DFT results

transition-state theory on HSE06-D3(BJ)//r²SCAN+rVV10 with a CCSD(T) cluster correction run on low-cristobalite SiO₂(101) carrying 4.9 single silanol (≡Si–OH) sites per nm², etch step (*NH)SiF3 + HF(g) + H2O(g) → *NH2 + H2O(g) + SiF4(g) (HF breaking the last Si-N back bond, with H2O as the proton's relay), cell area 1.63 nm² (remark: r2SCAN+rVV10 missed its lab check on barriers; a lower path may exist) finished: log10 of the rate constant of crossing the barrier in s⁻¹ (from the adsorbed state, 25 °C) = -5.9, log10 of the rate constant of crossing the barrier in s⁻¹ (from the adsorbed state, 250 °C) = 1.3, log10 of the rate constant of crossing the barrier in s⁻¹ (from the adsorbed state, 600 °C) = 5.0
transition-state theory on r²SCAN+rVV10 run on Si(111) with one H on each top Si atom, etch step (*Si)GeHCl2 → *SiCl + GeHCl(g) (GeHCl leaving), 1.15 nm² supercell (remark: this method missed its lab check on barriers; the products lie above the transition state) finished: log10 of the rate constant of crossing the barrier in s⁻¹ (25 °C) = -9.5, log10 of the rate constant of crossing the barrier in s⁻¹ (250 °C) = 0.2, log10 of the rate constant of crossing the barrier in s⁻¹ (600 °C) = 5.3
transition-state theory on r²SCAN+rVV10 run on 2×1-reconstructed Si(001), otherwise H-terminated, reaction Ge2H6(g) → Ge2H5* + H* (dissociative adsorption; Ge2H5 goes to the Ge atom and H to the Si atom) at the two atoms of one dimer (bare Si and bare Ge), 2.36 nm² supercell (remark: this method missed its lab check on barriers) finished: log10 of the rate constant of crossing the barrier in s⁻¹ (from the adsorbed state, 800 °C) = 11.1, log10 of the rate constant of crossing the barrier in s⁻¹ (from the adsorbed state, 1000 °C) = 11.3